a free-standing (-111) film of 6 cation layers cut from monoclinic (P21/c) HfO2, with 2 H2O taken up on each face, doped with 1 Ti for Hf per 44 Å² cell, dopants in the middle layers | r2SCAN+rVV10 (remark: not checked against measurements; sensitive to the arrangement of H) | size of the change in the vacuum-level discontinuity caused by doping: 0.10 eV
reaction Ti(N(CH3)2)2Cl2* → Ti(N(CH3)2)Cl2* + N(CH3)2* on Al-terminated Al3Ti(110) precovered with 8.6 Cl per nm², supercell area of 1.4 nm² | harmonic transition-state theory on optB88-vdW//rev-vdW-DF2 (remark: the same calculation in rev-vdW-DF2 missed its lab check on clean surfaces' barriers; the surface itself rearranges; the program warned about an electronic state; may include a further rebuilding of the surface; the layer is metastable; only an estimate, as no saddle converged; may be too fast, as any rise to the separated fragments isn't counted) | log10(kf/s⁻¹) at 200 °C: -21.1 | log10(kf/s⁻¹) at 300 °C: -14.8 | log10(kf/s⁻¹) at 400 °C: -10.3 | log₁₀ of the reaction probability per gas-surface collision at 300 °C, without blocking by the layer: -25.4
anatase titanium(IV) oxide, Co incorporated on the Ti sublattice, total magnetic moment 3 μB for q = +2 and 2 μB for q = +1, metastable configuration at q = +2 | DFT (r2SCAN) (remark: the same atoms are lower as another defect; from an extrapolated curve; such barriers missed their lab check, and real ones can be far lower) | classical e⁻ capture barrier (CCD curve crossing, q_initial = +2): 1.00 eV | electron capture barrier from Marcus theory (initial charge state +2): 1.24 eV
HfZrO4 (Pc), F on O's site next to N on O's site, polar orthorhombic phase, Hf and Zr in alternate (001) planes, charge +1, spin 1/2, on the O site with 1 Hf and 2 Zr at a mean 2.11 Å and the O site with 2 Hf and 1 Zr at a mean 2.11 Å, about C1 symmetry, nucleus: Zr with 6 O at 2.03 to 2.30 Å and 1 N at 2.22 Å, 2.22 Å from the atom with the most spin | DD-PBE0 on HSE06 geometries (remark: this charge is never the stable one; the sign means little, as η is near 1) | CQ(⁹¹Zr): 16.5 MHz
4H-carborundum, Ge incorporated on the Si sublattice adjacent to B incorporated on the C sublattice, 4H polytype, charge -1, on the C site with 4 Si at 1.89 Å and the Si site with 4 C at 1.89 to 1.90 Å, atom: B with 3 Si at 1.90 Å and 1 Ge at 1.95 Å, part of the defect | HSE06 ΔSCF on r2SCAN geometries (remark: such values missed their lab check, which had only other elements) | B 1s core-level binding energy shift relative to substitutional B on the Si site in charge state -1: -3.85 eV
diffusion of the interstitial N along the coincidence interface of Al3Sc(111) with Si-terminated 3C-SiC(111), lattices matched 4:13 by surface cells, in-plane rotation 13.9°, SiC lattice strained to fit by 4.1% and 4.1% | DFT (r2SCAN) (remark: this method missed its lab check; an idealized interface) | ΔE_seg (reference: same defect in bulk Al3Sc, negative = segregation favored): -1.87 eV
a-HfO2 with F coverage of 6.7 nm⁻², Al atom (bonded to 2 C and Cl, and to O of the surface) of intact adsorbed AlMe2Cl, at a coverage of 0.84/nm² | PBEsol ΔSCF on r2SCAN+rVV10 geometries (remark: not checked against measurements; one small patch, and a learned potential made the glass; the surface is metastable, as it has a lower form) | Al 2p3/2 BE shift from the vapor-phase Me2AlCl value for Al with bonds to 2 C and Cl: -1.67 eV
fluorinated rutile SnO2(110) slab with 9.3 surface F per nm², reaction Sn* + 4 F* + THF(g) → Sn vacancy + SnF4(THF)(g) at a top Sn atom (originally bonded to 5 O and 1 F), 1.29 nm² supercell | ωB97M-V//r2SCAN+rVV10 (remark: not checked against measurements; sensitive to the slab's thickness) | overall reaction energy, normalised to the number of atoms removed: 4.86 eV
otherwise clean GaAs(001)-β2(2×4) surface, reaction C(CH3)3* → H* + CH2C(CH3)2(g) (β-hydride elimination; the group's β H atom goes to the As atom that bore the alkyl) at the two atoms of one dimer (As-C(CH3)3 and bare As), topmost dimer, cell area 2.55 nm² | r2SCAN+rVV10 (remark: other bonds change too; the surface rearranged as it relaxed) | ZPE contribution to the reaction energy, taken to the separated products: -0.19 eV
thermal ALD of NiSi on Ni/Si-terminated NiSi(010) (axes b < a < c) from Ni(CH2CHCH2)Cp, then SiCl4, then H2, doses: 10 Pa for 2 s then 100 Pa for 10 s then 100 Pa for 10 s, with 5 s purges | a mean-field microkinetic model on rev-vdW-DF2 (worse than guessing on published processes) (remark: this model missed its lab check; growth from the precursor alone may be false; the precursor already loosens a ligand as it lands; the model has no sink for the precursor's carbon, so any that stays limits growth; saturation is unsure, as dense layers rebuild the surface; unlimited, CVD-like growth from an endless supply of gas, off the film's composition, with solid C favoured) | net Ni deposition per ALD cycle at 400 °C: 54 atoms/nm² | net Si deposition per ALD cycle at 400 °C: 0.44 atoms/nm²
SiO2(101) (α-cristobalite, 4.9 single silanols/nm²), band of the Si-O stretch of OH bonded to Si (one mode per cell) at the reacting site after the step O-H* + RuCp2 → O-Ru(C5H5)* + CpH, 1.6 nm² surface cell | r2SCAN+rVV10 (remark: such values missed their lab check in r2SCAN+rVV10; the product may have lower forms) | ω_harm: 927 cm^-1 | vibrational wavenumber in the harmonic approximation with hydrogen exchanged for deuterium: 928 cm^-1
3C-SiC:Mg (F-43m, [Mg] = 1.5×10²¹ cm⁻³, 3.12% of C sites), regular array of uncharged dopant atoms, r2SCAN-optimized cell of the undoped host, site point group 3m, spin-orbit effects omitted | HSE06 on r2SCAN geometries (remark: not checked against measurements; another form is close in energy, and other methods may prefer it) | calculated second-lowest gap impurity band, mean position relative to the valence band maximum: 1.73 eV | calculated bottom of the second impurity band from the bottom of the gap, referenced to the valence band maximum: 1.60 eV | calculated top of the second-lowest impurity band in the band gap, measured from the valence band maximum: 1.81 eV | band filling of the second-lowest impurity band inside the gap: 100 % | share on Mg of the second-lowest impurity band in the gap: 4 % | Mg-neighbor weight of the next-to-lowest impurity band in the gap: 40 %
wurtzite GaN (P63mc), Mg on Ga's site next to Zn on Ga's site, net spin 1 μB at charge -1 and 0 μB at charge -2 | DFT (r2SCAN) (remark: the pair isn't bound at some charges; such values missed their lab check) | spectral width of the emission at T = 0 K (e⁻ capture, initial q = -1): 0.34 eV | spectral width of the emission at T = 0 K (h⁺ capture, initial q = -2): 0.29 eV
isolated W adatom on 2 ML of pseudomorphic Rh on Ru(0001) | r2SCAN+rVV10 (remark: this method missed its lab check on metal adatoms; the slab's magnetism may be an artefact; the added element's arrangement is assumed) | E_ads (vs. isolated atom, negative = bound): -6.800 eV
nickel monoaluminide (#221), Sb impurity, chemical potentials bounded by the elemental phases or spontaneous vacancy formation, competing compounds not considered | PBEsol on r2SCAN geometries (remark: the same calculation in r2SCAN missed its lab check; this route is in doubt) | activation energy for Al-vacancy-mediated diffusion at equilibrium under Ni-rich conditions, referenced to the most stable site: 2.49 eV | equilibrium activation energy Q for diffusion via Al vacancies in the Al-rich limit, measured from its lowest-energy site: 3.61 eV
monoclinic zirconium oxide, Ta incorporated on the Zr sublattice adjacent to Ge incorporated on the Zr sublattice, charge 0, spin 1/2, about C1 symmetry, nucleus: O with 3 Zr at 2.09 to 2.18 Å, 2.54 Å from the atom with the most spin | hybrid DFT (HSE06) (remark: this charge is never the stable one) | smallest-magnitude principal value of the ¹⁷O hyperfine tensor: -32.1 MHz | ¹⁷O A-tensor eigenvalue of intermediate magnitude: -32.2 MHz | ¹⁷O A-tensor eigenvalue of largest magnitude: -48.7 MHz | core-polarisation term of the isotropic ¹⁷O HFCC: 3.85 MHz
reaction Sc(acac)3* → Sc(acac)2* + acac* on Al/Sc-terminated Al3Sc(111) precovered with 15.3 Al per nm², 2.03 nm² cell, acac: acetylacetonate | harmonic transition-state theory on RPBE//rev-vdW-DF2 (remark: the barrier may be far too high, as the path may not begin at the reactant's lowest pose; the surface itself rearranges; DFT didn't follow the whole path; may be too fast, as any rise to the separated fragments isn't counted) | log10 of the reaction probability per incident gas molecule at 300 °C: -19.2
extra Ni atom in porous OSG (SiCOH) with CH3:Si = 2:3, net charge 0, mean of the cells | DFT (r2SCAN) (remark: not checked against measurements; the glass is a bond-switching model; a saddle is unconfirmed) | migration barrier over 10 Å from the lowest-energy site: 1.53 eV
β-Ga2O3 (C2/m), In on Ga's site next to S on O's site, charge +1, spin 1/2, on the O site with 3 Ga at a mean 1.91 Å and the Ga site with 6 O at a mean 2.00 Å, about C1 symmetry, nucleus: O with 3 Ga at 1.88 to 2.06 Å and 1 In at 2.18 Å, 3.05 Å from the atom with the most spin | hybrid DFT (HSE06) (remark: this charge is never the stable one) | atomic p spin population ρp (PAW sphere): 0.021 electrons
dissociation of adsorbed SiCl3I into adsorbed SiCl3 and I on Si/Ti-terminated C54 TiSi2(131) (a < b < c setting) | rev-vdW-DF2 (remark: it probably has a faster way to split) | stretched Si-I bond length in the TS geometry (bond breaking): 3.42 angstrom | abs(ν_imag) at the TS, rigid slab: 26 cm^-1 | Bader charge on the adsorbate in the transition state (net): -1.03 e | ZPE(TS) − ZPE(reactant state): 0.00 eV
uncharged 180° domain wall in a CuInP2S6-type monolayer of CuGaP2Se6, started between two rows of mobile ions, two walls per 4 cells | r2SCAN+rVV10 (remark: not checked against measurements; the wall may be at a saddle, and functionals differ widely) | wall line energy γDW (negative values indicate a preference for stripes): -8.91 meV/Å | wDW from the steepest inter-row gradient: 5.4 angstrom | polar displacement ratio u_max/u0 (peak between walls over uniform layer): 1.02
indium gallium oxide (amorphous, 1 In per 2 Ga), O atom (bonded to 3 Ga; 2.58 Å from the defect) at an O vacancy (charge +2; the missing O was bonded to 1 In and 2 Ga; nearest metals Ga at 2.0 Å, Ga at 2.3 Å, In at 2.5 Å, Ga at 2.9 Å and Ga at 3.1 Å) | HSE06 on r2SCAN geometries (remark: such values missed their lab check; a learned potential made the glass) | ¹⁷O C_Q: 6.07 MHz
hydroxylated tetragonal SrTiO3(001) (SrO termination, reconstructed) with Sr-Sr bridging OH and lattice OH, after adsorbing 0.8 HCl per nm², 1.21 nm² supercell | r2SCAN+rVV10 (remark: a rebuilt layer, which a real surface needn't reach) | avg. Bader partial charge, added Cl on 2 Sr: -0.82 e | mean Cl-Sr bond length for added chlorine bonded to 2 Sr: 3.015 angstrom
subsurface interstitial S under the Co/Si-terminated CoSi2(110) surface, 1.2 S atoms/nm², most stable site up to 2.15 Å deep | rev-vdW-DF2 (remark: metastable, as a structure with a displaced host atom lies over 1 eV lower) | perpendicular height of sulfur measured from the outermost atoms of the clean surface: -1.69 angstrom | r(S–nearest Co): 2.15 angstrom | r(S–nearest Si): 2.17 angstrom | Bader charge of the sulfur atom: -0.97 e
SiH3N(CH3)2 adsorbed on Si-terminated tetragonal MoSi2(112) precovered with 4.0 N(CH3)2 per nm², 1.24 nm² cell | rev-vdW-DF2 (remark: this method missed its lab check on clean surfaces; it binds differently on the clean surface) | adsorption energy difference from the bare surface (positive if weaker): 0.91 eV
InAl7N8 (Cm), P on Al's site, an ordered alloy, on the 2a site with 4 N neighbours at a mean 1.91 Å | hybrid DFT (HSE06) | d_min(P–N), q = -2: 1.85 angstrom | off-center displacement of P (charge state -2): 0.65 angstrom
a-In-Ga-O (In:Ga = 1:1) containing an H_i defect | r2SCAN + transition-state theory (remark: a learned potential made the glass; the activation energy is too high, to judge by measurements) | σ(Ea) of the defect diffusivity across samples, q = +1, T = 100–400 °C: 0.16 eV
(0001)-oriented beta-Si3N4 with surface concentrations of 6.0 NH2/nm2 and 6.0 NH/nm2, reaction N-H* + B(OEt)3 → N-B(OEt)2* + EtOH (first ligand exchange), cell area 1.50 nm² | r2SCAN+rVV10 (remark: not checked against measurements) | reactant Ead (negative for exothermic adsorption): -0.78 eV | reaction energy from separated reactants to separated products: 0.07 eV | reaction energy at the best site found, after byproduct desorption and relative to the separated reactants: -0.04 eV | energy of the adsorbed products relative to the separated reactants, prior to desorption: -0.44 eV | desorption energy of the gaseous byproduct: 0.51 eV
diamond cubic elemental silicon, substitutional Sn dopant adjacent to a substitutional Au dopant, N↑ − N↓ equivalent to 1 μB at q = 0 and 0 μB at q = -1 | HISS (remark: such values missed their lab check) | lattice relaxation energy in charge state 0, starting from the relaxed structure of charge state -1: 0.16 eV | dimensionless Huang–Rhys coupling constant S for the defect relaxing in charge state 0 from its charge -1 geometry: 11 | effective phonon energy at charge 0, 0/-1 configuration coordinate: 15 meV | lattice relaxation energy in charge state -1, starting from the relaxed structure of charge state 0: 0.15 eV | dimensionless Huang–Rhys coupling constant S for the defect relaxing in charge state -1 from its charge 0 geometry: 10 | effective phonon energy at charge -1, 0/-1 configuration coordinate: 15 meV
zinc telluride (#216), cleavage fracture on (110) planes, cleavage across an interplanar gap of 2.16 Å, exposing Zn and Te atoms on each side | DFT (r2SCAN) (remark: on a k-mesh that may miss the band edges) | calculated Eg (rigid opening δ = 0.15 Å): 1.73 eV | calculated Eg (rigid opening δ = 0.3 Å): 1.68 eV | calculated Eg (rigid opening δ = 0.45 Å): 1.64 eV | calculated Eg (rigid opening δ = 0.6 Å): 1.59 eV | calculated Eg (rigid opening δ = 0.8 Å): 1.54 eV | calculated Eg (rigid opening δ = 1.05 Å): 1.48 eV
parallel-stacked bilayer CdI2 in the AbC BcA configuration, anion positions in capital letters, lowest atomic plane first | DFT-LDA (remark: not checked against measurements) | total energy referenced to the AbC AbC stacking order: 6.30 meV per unit cell | interlayer distance between facing atomic planes: 3.316 angstrom | ω_shear (rigid layers): 11.9 cm^-1 | wavenumber of the rigid-layer breathing mode: 23.4 cm^-1
AlH(CH3) adsorbed on Al-terminated γ-TiAl(110) precovered with 3.7 CH3CH(CH3)O per nm², supercell area of 1.37 nm² | rev-vdW-DF2 (remark: the layer rearranges into a higher form than its reference, and a lower one may exist; the search may have missed a lower arrangement of the layer) | net atoms-in-molecules (AIM) charge of the adsorbate: -0.06 e | ΔWF on adsorption: 0.11 eV | highest harmonic vibrational frequency of the adsorbate: 3004 cm^-1